When rhombohedral CdOsBr₆ (space group R3̄, No. 148) is calculated with SevenNet-0 (machine-learned potential), the elastic stiffness constant C44 is 7.40 GPa, the Poisson's ratio (Voigt–Reuss–Hill average) is 0.292, the longitudinal sound speed in the polycrystalline material is 2.155 km s⁻¹, the transverse acoustic velocity v_T in polycrystalline form is 1.168 km s⁻¹ and the θ_D from elastic constants is 124.8 K. When C2H6Hg2O6S2 (space group C2/c) (at 4.5 GPa) is calculated with r2SCAN+D3(BJ), the average volume per atom is 10.7 Å³/atom. We ran SevenNet-0 (machine-learned potential) on Tl2Cu2HfSe4 (space group C2/m) and found that its bulk modulus K is 20 GPa. When rhombohedral MoZnO₂ (space group R3̄m, No. 166) is calculated with PBEsol+DMFT, the long-time d-shell moment in the paramagnet (maximum over sites) is 0.119 μB, the largest instantaneous d-shell magnetic moment is 1.641 μB and the quasiparticle mass enhancement is 1.118. We ran SevenNet-l3i5 (machine-learned potential) on tetragonal CoPtPdNi₅ (space group P4/mmm, No. 123) (+0.5% uniaxial strain along [110]) and found that its total energy per atom referenced to zero strain is 0.140 meV/atom and its longitudinal stress in uniaxial tension (+) or compression (−) is 0.754 GPa. We ran PBEsol+D3(BJ) on hexagonal CaAuAs (space group P6̄m2, No. 187) (+2.4% uniaxial strain along [1-100], other dimensions held) and found that its electronic DOS in a window of about ±0.2 eV centered on the Fermi energy is 0.318 states/eV per atom, its average electron speed at the Fermi level is 4.525 10⁵ m/s, its total energy per atom referenced to zero strain is 6.464 meV/atom and its longitudinal stress in uniaxial tension (+) or compression (−) is 3.904 GPa. We ran MS-PBEl on tetragonal Cs₂ScI₅ (space group P4/mmm, No. 123) (-0.75% uniaxial strain along [001]) and found that its total energy per atom referenced to zero strain is 0.285 meV/atom and its longitudinal stress in uniaxial tension (+) or compression (−) is -0.190 GPa. When Cu3Au-type Pd₃Sn (+3% biaxial strain in the (111) plane, other dimensions held) is calculated with r²SCAN, the reflectivity R(λ = 589 nm) is 68.56 %, the index of refraction at 589 nm is 2.732, the 589 nm extinction coefficient is 4.564, the index of refraction at 193 nm is 1.267 and the 193 nm extinction coefficient is 1.731. When monoclinic Ag₃Pd₅ (space group Cm, No. 8) is calculated with r2SCAN+D3(BJ) (remark: doubtful: it includes the strain energy of another functional's geometry), the ΔE vs. Imm2 order is -3.783 meV/atom. We ran r²SCAN on tetragonal RhNi₄ (space group I4/mmm, No. 139) (+1% biaxial strain in the (001) plane) and found that its electronic DOS in a window of about ±0.2 eV centered on the Fermi energy is 1.152 states/eV per atom, its spin polarization ratio near the Fermi energy is -70.22 %, its largest local spin magnetic moment μ_spin is 0.877 μB, its atomic orbital magnetic moment (most magnetic element) is 0.061 μB, its total energy per atom referenced to zero strain is 2.125 meV/atom and its avg. in-plane stress (+ = tension) is 2.691 GPa. We ran r2SCAN+rVV10 on C10H4O2S4 (space group P-1) and found that its effective mass of electrons is 2.44 m_0. We ran HSE06 on cubic Hf₄GaO₈ (space group F4̄3m, No. 216) and found that its E_form is -2.87 eV per atom.